According to rev-vdW-DF2, the band of the In-O stretch of O bonded to two Ga and In (mixed with the Ga-O stretch of O bonded to two Ga and In; skeletal bend at Ga bonded to five O; one mode per cell) at the reacting site before the step O-GaMe2* + H2O → O-GaMe(OH)* + CH4 (earlier: GaMe3 binds at O-H and loses Me as CH4) on amorphous InGaZnO4 with 6.9 OH/nm² (supercell cross-section 1.2 nm²) (remark: one small patch, and a learned potential made the glass) has a mean bond length ⟨r⟩ of the stretching bonds of 2.081 angstrom.